{"compound": "fluorinated monoclinic ZrO2(-111), with 18.0 F per nm²", "system": "reaction ZrH2* + F* + H2(g) → ZrH3* + HF(g) at a top Zr atom (originally bonded to 6 F; already out on the surface, 6.4 Å from its lattice site), in a rebuilt form of the surface, 1.33 nm² cell", "method": "ωB97M-V//r2SCAN+rVV10", "remark": "not checked against measurements; includes a rearrangement of the surface; the surface has many rebuilt forms, and lower ones may exist; the surface is metastable, as it has a lower form", "ΔE_uptake of the ligand [eV]": 1.72}